Simulation summary

Compound & Space group & Method & Shear modulus [GPa] & Young's modulus [GPa] \\
\hline
rhombohedral AlBiO$_{3}$ & - & DFT-r2SCAN & 72 & 183 \\
Zr2GeN & P63/mmc & DFT-r2SCAN & 81 & 209 \\
KCeAuS3 & Cmcm & r²SCAN+rVV10 & 21 & 53 \\
Y3BiTe3 & P21/m & r²SCAN+rVV10 & 24 & 61 \\
Se$_{7}$Sn$_{5}$ & C2/m & r²SCAN+rVV10 & 18 & 47 \\
Sc2SbP & P63/mmc & DFT-r2SCAN & 51 & 128 \\
stannite-type Ag$_{2}$S$_{4}$SnZn & - & DFT-r2SCAN & 18 & 49 \\
Se$_{2}$Ta$_{2}$Te & P2$_{1}$/m & r²SCAN+rVV10 & 48 & 120 \\
La$_{10}$O$_{3}$Sn$_{4}$ & I4/mmm & r²SCAN+rVV10 & 34 & 87 \\
AcClO & P4/nmm & DFT-r2SCAN & 34 & 89 \\
Ni$_{3}$Pt$_{4}$Ta & I4/mmm & DFT-r2SCAN & 103 & 270 \\
orthorhombic PdSe$_{2}$ & - & r²SCAN+rVV10 & 22 & 58 \\